Calculated properties

- zinc-blende Si0.5Ge0.5 in F-43m, substitutional Cr on the Si site, an ordered alloy, charge 0, spin 1, about Td symmetry, nucleus: Ge with 3 Si at 2.39 Å and 1 Cr at 2.48 Å, 2.48 Å from the atom with the most spin, mean of 4 alike: DD-PBE0 on HSE06 geometries (remark: may be spin-contaminated; the isotropic part lacks core polarization) isotropic hyperfine coupling A_iso of the ⁷³Ge nucleus 27.6 MHz, ⁷³Ge anisotropic hf coupling A_aniso (A∥ = A_iso + 2A_aniso) 3.91 MHz
- hexagonal Ti2AlC in P6_3/mmc, substitutional Ca on the Ti site: r²SCAN Bader charge on Ca 1.26 e, μ(Ca) 0 Bohr magnetons, relaxation volume 13.3 Å^3, shortest calcium-carbon distance 2.46 angstrom, shortest calcium-aluminum distance 2.97 angstrom, shortest calcium-titanium distance 3.13 angstrom
- diffusion of a vacancy on the Ir sublattice along the Σ3 [1-10] symmetric tilt GB with a (112) boundary plane in CsCl-type IrAl: RPBE (remark: not checked against measurements) energy change on moving the defect from bulk IrAl to the boundary (negative if energetically favourable) 0.36 eV
- interstitial Pt in amorphous Al2O3, +4 charge state, Fermi level at the middle of the gap, averaged over supercells using the most stable site in each: PBEsol on r2SCAN geometries (remark: not checked against measurements; a learned potential made the glass; charge or spin leaves the guest in some cells; an electronic state is unsure; this method may prefer other sites) E_sol vs. bulk Pt 8.55 eV, E_sol vs. isolated Pt atom 2.13 eV
- alpha-aluminum oxide in R-3c, substitutional C on the Al site neighboring substitutional Si on the Al site, charge +1, spin 1/2, about C3 symmetry, nucleus: Al with 6 O at 1.80 to 2.14 Å, 3.12 Å from the atom with the most spin, mean of 3 alike: DD-PBE0 on HSE06 geometries e²qQ/h of ²⁷Al 6.64 MHz, local spin population from Voronoi analysis 0.007 electrons
- amorphous HfO2/amorphous InGaZn4O7 heterostructure, O atom (bonded to 3 Zn at 1.97 to 2.08 Å and 1 Hf at 2.12 Å; 2.9 Å from the defect's centre; 0.7 Å into the amorphous InGaZn4O7 from the interface) at an O vacancy (charge +2; 2.7 Å into the amorphous InGaZn4O7 from the interface) in a stack: PBEsol ΔSCF on HSE06 geometries (remark: atoms' shifts narrowly missed their lab check; one small model of the interface; includes a wider rearrangement of the stack) O 1s BE shift vs. the same atom without the defect 0.55 eV, ΔEB^initial(O 1s) vs. the same atom without the defect 0.64 eV, screening part of the defect-induced O 1s core-level shift (same atom, with vs. without the defect) -0.09 eV
- cubic ZrN (zirconium mononitride) in Fm-3m, Ge diffusion via vacancies, substituting for N, as a complex with a vacant N site: r²SCAN net atomic charge of Ge from Bader analysis, lowest-energy state -1.68 e, magnetic moment of the germanium atom in the minimum-energy configuration 0 Bohr magnetons, relaxation volume Ω_rel of the lowest-energy state 15.2 Å^3, d_min(Ge-Zr) in the lowest-energy configuration 2.45 angstrom
- orthorhombic (Pca2_1) ZrO2(111) ferroelectric capacitor with Ru(0001) electrodes at zero bias, 10 cation layers thick, hcp Ru strained to match the film, abrupt interfaces, single domain, polarization relative to cubic fluorite: HSE06 band edges on the r2SCAN+rVV10 line-up (remark: this method missed its lab check) n-type SBH (polarization away from the interface) 2.04 eV, electron barrier height for polarization directed toward the interface 2.29 eV, φBp at the interface where P points from the electrode into the film 3.48 eV, φBp at the interface where P points from the film into the electrode 3.23 eV
- bare rutile TiO2(110), ligand transfer O* + MoF6 → O-MoF5* + F*, which hands F to a top Ti atom (originally bonded to 5 O), 1.15 nm² cell: transition-state theory on rev-vdW-DF2//r2SCAN+rVV10 (remark: not checked against measurements; a barrierless path may exist; its electronic state is in doubt; sensitive to the slab's thickness) log10 k (k in s⁻¹) at 150 °C, starting from the adsorbed state 6.2, log10 k (k in s⁻¹) at 250 °C, starting from the adsorbed state 7.3, log10 k (k in s⁻¹) at 350 °C, starting from the adsorbed state 8.0
- aqueous-phase attack of the OH⁻ ion that cleaves the Si–N bond of SiF3-N(SiH3)2 (a cluster representing silicon nitride), 4 additional explicit H₂O, etchant at 1 mol L⁻¹, associative reaction path: ωB97M-V/SMD//B3LYP-D4 (remark: this method missed its lab check) reactant complex (RC) electronic energy relative to infinitely separated reactants -27.3 kJ mol⁻¹, electronic energy of the second saddle point (2 H transferred) relative to the separated-reactant asymptote -61.1 kJ mol⁻¹, electronic energy of the addition intermediate Int2 relative to the separated-reactant asymptote -160.2 kJ mol⁻¹, electronic energy of the third transition state relative to the separated reactants, Si-N breaks and 2 H transfers -64.9 kJ mol⁻¹, relative electronic energy of the product complex (separated reactants set to zero) -176.0 kJ mol⁻¹
- gaseous Ag(CNMe), name: (methyl isocyanide)silver: binary-encounter-Bethe (BEB) theory on G0W0 levels//ωB97X-D3(BJ) (remark: not checked against measurements) total cross section for ionization by electron impact at 50 eV 13.0 Å², total cross section for ionization by electron impact at 70 eV 13.5 Å², total cross section for ionization by electron impact at 100 eV 13.2 Å², total cross section for ionization by electron impact at 200 eV 10.7 Å², total cross section for ionization by electron impact at 500 eV 6.50 Å², total cross section for ionization by electron impact at 1000 eV 4.00 Å²
- a-SiO2 functionalized with OH at 4.1 groups/nm², C atom (in C7H6O; bonded to H and 2 C; one of 5 alike) of reacted benzaldehyde (inserted into a surface Si-O bond), surface coverage 0.69 nm⁻²: PBEsol ΔSCF on r2SCAN+rVV10 geometries (remark: not checked against measurements; one small patch, and a learned potential made the glass; the surface is metastable, as it has a lower form; other products may be lower) core-level C 1s binding-energy shift (relative to C bonded to H and 2 C in gaseous benzaldehyde, a mean over 5 such atoms) -0.63 eV